| Formula | Symmetry | Theory | Largest lasting moment of a d shell in the paramagnet [μB] | Largest instantaneous moment of a d shell [μB] | Mass enhancement of the quasiparticles |
|---|---|---|---|---|---|
| trigonal LaZrCo₂Ge₂ | No. 164 | PBEsol+DMFT | 0.225 | 1.447 | 1.308 |